Simulation summary

Crystal  Space group  Case  Functional  Remark  Result
HfMoO$_4$  I4$_1$/amd, No. 141  -  HISS  -  hole effective mass m$_h$* harmonically averaged over directions 1.820 m₀; highest spin magnetic moment among all atomic sites 1.479 Bohr magnetons
ZnCdN$_{12}$  P1, No. 1  -  GGA-PBEsol  -  hole effective mass m$_h$* harmonically averaged over directions 3.016 m₀
Cs3ClBr2  P-3m1  -  r²SCAN  doubtful  hole effective mass m$_h$* harmonically averaged over directions 2.345 m₀
Cd8Zr3TiO16  P2  -  r²SCAN  -  hole effective mass m$_h$* harmonically averaged over directions 1.677 m₀; optical transition energy (median) 7.354 eV; E$_{mix}$ (ref. Cd$_2$TiO$_4$ and Cd$_2$ZrO$_4$, both P4322) 3.655 meV per atom
AgZnGaS$_3$  Cm, No. 8  -  r²SCAN  doubtful  hole effective mass m$_h$* harmonically averaged over directions 1.141 m₀
MgZn5STe4Se  Pm  -  GGA-PBEsol  -  hole effective mass m$_h$* harmonically averaged over directions 0.219 m₀; E$_{mix}$ (ref. MgZn$_5$SSe$_5$ and MgZn$_5$STe$_5$, both Pm) 15.78 meV per atom
ZrSn2S2Se4  Cm  -  DFT-LDA  doubtful: the gap is so narrow that the bands may be inverted  hole effective mass m$_h$* harmonically averaged over directions 0.388 m₀
FrMnBr$_3$  P6$_3$/mmc, No. 194  -  HSE12s  not the ground state  hole effective mass m$_h$* harmonically averaged over directions 1.171 m₀; highest spin magnetic moment among all atomic sites 4.709 Bohr magnetons
InGaAl8As8Sb2  Pm  -  r²SCAN  -  hole effective mass m$_h$* harmonically averaged over directions 0.274 m₀; E$_{mix}$ (ref. InAl$_4$As$_4$Sb and GaAl$_4$As$_4$Sb, both R3m) -1.061 meV per atom
Al$_4$Se$_3$SCl$_4$  P3m1, No. 156  -  rev-vdW-DF2  doubtful  hole effective mass m$_h$* harmonically averaged over directions 1.218 m₀
Mg$_3$Hg$_2$Se$_5$  I-4m2, No. 119  -  GGA-PBEsol  -  hole effective mass m$_h$* harmonically averaged over directions 0.270 m₀; Voigt–Reuss–Hill shear modulus 14.55 GPa; Young's modulus E in the Hill approximation 39.70 GPa; elastic stiffness c11 74.04 GPa; elastic stiffness c12 30.98 GPa
BaSrTl$_4$O$_4$  P2/m, No. 10  -  r²SCAN+D3(BJ)  -  hole effective mass m$_h$* harmonically averaged over directions 0.617 m₀; Voigt–Reuss–Hill shear modulus 17.46 GPa; Young's modulus E in the Hill approximation 45.48 GPa; E$_{mix}$ (ref. SrTl$_2$O$_2$ and BaTl$_2$O$_2$, both R-3m) 6.386 meV per atom; Hill-averaged Poisson ratio 0.302
FrZnI3  Cmc21  -  GGA-PBEsol  -  hole effective mass m$_h$* harmonically averaged over directions 0.664 m₀; Voigt–Reuss–Hill shear modulus 4.33 GPa; Young's modulus E in the Hill approximation 11.02 GPa; Hill-averaged Poisson ratio 0.271; isotropic aggregate V$_P$ 1.625 km s⁻¹
SrSbO2Cl  Cmcm  -  vdW-DF2  -  hole effective mass m$_h$* harmonically averaged over directions 2.629 m₀
tin sesquioxide (Sn$_2$O$_3$)  C2/m, No. 12  free-standing 2D crystal, 2-layer  rVV10  doubtful  hole effective mass m$_h$* harmonically averaged over directions 1.718 m₀
Pb$_3$ZnSTe$_2$Se  Pm, No. 6  -  DFT-LDA  -  hole effective mass m$_h$* harmonically averaged over directions 0.133 m₀; E$_{mix}$ (ref. Pb$_3$ZnSTe$_3$ and Pb$_3$ZnSSe$_3$, both Amm2) 11.95 meV per atom
Ge2SnSiO8  Imm2  -  TASK  -  hole effective mass m$_h$* harmonically averaged over directions 1.348 m₀
SrGe$_2$IBr$_5$  Cm, No. 8  -  HLE16  doubtful  hole effective mass m$_h$* harmonically averaged over directions 2.670 m₀
In2SSe2  C2/m  -  r²SCAN+D3(BJ)  -  hole effective mass m$_h$* harmonically averaged over directions 0.766 m₀
Fr2MoOCl5  I4mm  -  GGA-PBEsol  -  hole effective mass m$_h$* harmonically averaged over directions 2.877 m₀; Voigt–Reuss–Hill shear modulus 5.54 GPa; Young's modulus E in the Hill approximation 14.17 GPa; elastic stiffness c11 16.70 GPa; elastic stiffness c12 5.62 GPa; elastic stiffness c13 8.52 GPa
Au$_4$In$_4$Te$_7$Se  Cm, No. 8  -  GAM  -  hole effective mass m$_h$* harmonically averaged over directions 0.513 m₀; E$_{mix}$ (ref. AuInTe$_2$ and AuInSe$_2$, both I-42m) 2.237 meV per atom
CdBe$_2$HgTe$_4$  I-42m, No. 121  -  WC  -  hole effective mass m$_h$* harmonically averaged over directions 0.192 m₀
CaMoO4  P4/nbm  -  DFT-LDA  doubtful  hole effective mass m$_h$* harmonically averaged over directions 1.899 m₀
InMnF$_3$  Ama2, No. 40  -  GGA-PBEsol  not the ground state; doubtful: it relaxed to a cell whose proportions differ from the given one's by over 8%  hole effective mass m$_h$* harmonically averaged over directions 3.371 m₀; highest spin magnetic moment among all atomic sites 4.151 Bohr magnetons